First-principles data

bare Mo(110) following fluorine adsorption, 14.3 × 10¹⁴ cm⁻² F added, reaction HF(g) → F(surface) + 1/2 H2(g), 0.84 nm² cell by r2SCAN+rVV10 (remark: this method missed its lab check) => cumulative average reaction energy up to this coverage, starting from zero -1.46 eV
gaseous MoF6, name: molybdenum hexafluoride by ωB97X-D3(BJ) => zero-point vibrational energy (ZPVE) 0.403 eV, lowest harmonic wavenumber ν̃_min 122 cm⁻¹, highest harmonic frequency ω_max 774 cm⁻¹
amorphous form of In₂O₃, H atom (neighbours In at 1.90 Å (which has 5 O), In at 2.02 Å (5 O); nearest O at 2.52 and 2.56 Å) at interstitial H (charge -1; as H on metal; nearest metals In at 1.9 Å, In at 2.0 Å, In at 2.8 Å, In at 2.8 Å and In at 3.1 Å) by r2SCAN (remark: such values missed their lab check, which had only other elements; a learned potential made the glass; usually not the lowest form at this charge; includes a lasting rearrangement of the glass; the sign means little, as η is near 1) => ²H quadrupole coupling constant C_Q 0.032 MHz, asymmetry η_Q of the quadrupole coupling tensor 0.90
amorphous Ga2O3, O atom (neighbours Ga at 1.91 Å (which has 4 O), Ga at 1.91 Å (4 O), Ga at 1.99 Å (5 O), Ga at 2.23 Å (5 O)), defect-free, quenched sample 3, 1 eV broadening, energy scale calibrated to ZnO's measured peak by LAK with a full core hole on r2SCAN geometries (remark: such values missed their lab check; a learned potential made the glass) => O K-edge onset energy (σ = 0.25 Mb) 533.21 eV, spectral centroid E_c of the oxygen K-edge absorption in the range 528 to 548 eV 538.98 eV, photon energy of the 1st of 3 absorption maxima at the oxygen K edge 534.6 eV, O K-edge photoabsorption peak location (no. 2 of 3) 537.9 eV, O K-edge photoabsorption peak location (no. 3 of 3) 543.9 eV